Crystal; Space group; Method; Result
C1 Nb1 V2; Cmcm, orthorhombic; phonons alone in r2SCAN, at 300 K; "conduction-electron mean free path at 300 K calculated with r2SCAN plus any correction for spin-orbit interaction 8.8 nm; phonon contribution to the electrical resistivity at 300 K at the r2SCAN level, with any spin-orbit coupling (SOC) correction included 16.11 μΩ cm"
LaNi2Si2; I4/mmm; phonons alone in r2SCAN, at 300 K; "conduction-electron mean free path at 300 K calculated with r2SCAN plus any correction for spin-orbit interaction 5.3 nm; phonon-limited electrical resistivity at 300 K 26.47 μΩ cm"
Ge3 Ni1 Y3; C2/m, monoclinic; phonons alone in r2SCAN, at 300 K; "conduction-electron mean free path at 300 K calculated with r2SCAN plus any correction for spin-orbit interaction 3.5 nm; phonon-limited electrical resistivity at 300 K 89.02 μΩ cm"
As2 Cd1 Sn2; R-3m, rhombohedral; the Boltzmann equation for a metal (on r2SCAN's electron-phonon coupling, with PBEsol's spin-orbit correction); "conduction-electron mean free path at 300 K calculated with r2SCAN plus any correction for spin-orbit interaction 8.7 nm; phonon-limited electrical resistivity at 300 K 23.47 μΩ cm; electrical resistivity of a square nanowire 8 nm wide at 300 K (r2SCAN, with any SOC correction) 41.6 μΩ cm; r2SCAN Drude scattering time τ of electrons at 300 K, including any SOC correction 8.6 fs; maximum-to-minimum directional resistivity ratio from r2SCAN with any spin-orbit coupling correction 1.33; ρph(300 K) along the best-conducting direction (r2SCAN, SOC-corrected where applicable) 21.55 μΩ cm"
Al1 C2 Nb3; P6_3/mmc, hexagonal; phonons alone in r2SCAN, at 300 K; "conduction-electron mean free path at 300 K calculated with r2SCAN plus any correction for spin-orbit interaction 6.6 nm; phonon contribution to the electrical resistivity at 300 K at the r2SCAN level, with any spin-orbit coupling (SOC) correction included 58.53 μΩ cm"
Mg5Ga2; Ibam; phonons alone in r2SCAN, at 300 K; "conduction-electron mean free path at 300 K calculated with r2SCAN plus any correction for spin-orbit interaction 10.0 nm; phonon contribution to the electrical resistivity at 300 K at the r2SCAN level, with any spin-orbit coupling (SOC) correction included 16.66 μΩ cm"
B2 C2 Lu1; P4/mbm, tetragonal; the Boltzmann equation for a metal (on r2SCAN's electron-phonon coupling, with PBEsol's spin-orbit correction); "conduction-electron mean free path at 300 K calculated with r2SCAN plus any correction for spin-orbit interaction 8.8 nm; phonon-limited electrical resistivity at 300 K 19.55 μΩ cm; electrical resistivity of a square nanowire 8 nm wide at 300 K (r2SCAN, with any SOC correction) 40.7 μΩ cm; r2SCAN Drude scattering time τ of electrons at 300 K, including any SOC correction 9.0 fs; maximum-to-minimum directional resistivity ratio from r2SCAN with any spin-orbit coupling correction 1.08; ρph(300 K) along the best-conducting direction (r2SCAN, SOC-corrected where applicable) 19.09 μΩ cm"
AcHgIn; C2/m; the Boltzmann equation for a metal (on r2SCAN's electron-phonon coupling, with PBEsol's spin-orbit correction); "conduction-electron mean free path at 300 K calculated with r2SCAN plus any correction for spin-orbit interaction 5.0 nm; phonon contribution to the electrical resistivity at 300 K at the r2SCAN level, with any spin-orbit coupling (SOC) correction included 71.32 μΩ cm; electrical resistivity of a square nanowire 8 nm wide at 300 K (r2SCAN, with any SOC correction) 90.9 μΩ cm; Drude relaxation time at 300 K 8.2 fs; maximum-to-minimum directional resistivity ratio from r2SCAN with any spin-orbit coupling correction 2.07; ρph(300 K) along the best-conducting direction (r2SCAN, SOC-corrected where applicable) 56.87 μΩ cm"